amorphous Ga-Zn oxide (Ga:Zn = 1:1), Ga atom (bonded to 5 O; 3.37 Å from the defect) at an O vacancy (charge 0; the missing O was bonded to 1 Ga and 3 Zn; nearest metals Zn at 1.6 Å, Ga at 1.6 Å, Zn at 1.8 Å, Ga at 3.0 Å and Zn at 3.0 Å) by LAK on r²SCAN geometries (remark: such values missed their lab check; a learned potential made the glass) → NQCC C_Q for Ga-71 10.9 MHz
non-crystalline Ga2O3, Ga atom (bonded to 4 O; 2.99 Å from the defect) at interstitial H (charge -1; as H on metal; nearest metals Ga at 1.6 Å, Ga at 1.8 Å, Ga at 2.8 Å, Ga at 2.9 Å and Ga at 3.0 Å) by HSE06 on r²SCAN geometries (remark: such values missed their lab check; a learned potential made the glass; usually not the lowest form at this charge) → NQCC C_Q for Ga-71 22.4 MHz